1. HfN4Zr3 (R-3m): r²SCAN density 8.83 g/cm³, energy above competing phases 32 meV/atom, cohesive energy 7.26 eV/atom, states at Fermi level 0.30 per eV per atom
2. CrV7 (I4/mmm): GGA-PBEsol formation energy -0.02 eV per atom
3. PtSbSe (P2_13): r²SCAN+rVV10 formation energy -0.47 eV per atom
4. (102) Ag2O7S2 surface (P-1): r²SCAN adsorption energy of whole H2 in r2SCAN -0.20 eV
5. Ag4In3LaO32Se8 (C2/m): r²SCAN volume 15.1 Å³ per atom
6. rock-salt PbTe (Fm-3m), neutral Te vacancy: r²SCAN+rVV10 change of the net moment by a vacancy 0.00 μB
7. AgCuP2S2 (P2_1/m): the study of doping limits (r²SCAN, against HSE06's band edges) p-type doping limit above the valence-band top -0.88 eV, n-type doping limit below the conduction-band bottom -0.05 eV, lower doping limit -0.88 eV
8. La27Pt17Rh (P1): r²SCAN shear modulus 12 GPa, Young's modulus 35 GPa
9. GaAsTe (Pnma): vdW-DF3-opt2 volume 27.1 Å³ per atom
10. BHo (Cmcm): r²SCAN+rVV10 (remark: 4f levels left out) calculated band gap 0.00 eV
11. (120) Si4V3Zr2 surface (Pnma): r²SCAN surface energy 2.36 J/m²
12. Ba2Ge2MnOS6 (P-42_1m): r²SCAN magnetic moment 0.00 μB per atom
13. GaHo5Tl2 (I4/mcm): r²SCAN bulk modulus 60 GPa
14. (0001) PdPr2Zn16 surface (R3m), alternative termination: r²SCAN surface energy 1.16 J/m²
15. TiV7 (R-3m): GGA-PBEsol magnetic moment 0.00 μB per atom
16. AsBePSi (I2_12_12_1): r²SCAN+rVV10 volume 17.7 Å³ per atom
17. As4Ga2Sr3 (C2/c): r²SCAN+rVV10 density 4.86 g/cm³, energy above competing phases -7 meV/atom, cohesive energy 3.74 eV/atom; vs expt.: density = 4.847 g/cm³ (single crystal, 200 K, calculated from X-ray cell)
18. GeO5Sc2 (C2/c): r²SCAN+rVV10 shear modulus 58 GPa, Young's modulus 152 GPa
19. O7Si2Ti2 (C2/m): r²SCAN+rVV10 magnetic moment 0.00 μB per atom
20. (211) GeNi5Si surface (P4/mmm), spin-paired calculation: r²SCAN surface energy 2.14 J/m²
21. MnP-type PtGe (Pnma): r²SCAN bulk modulus 160 GPa
22. AlIn3N4 (Pmn2_1): r²SCAN formation energy -0.47 eV per atom
23. SrGa2O4 (Pnma): r²SCAN shear modulus 89 GPa, Young's modulus 228 GPa
24. B2 LaZn: r²SCAN+rVV10 magnetic moment 0.00 μB per atom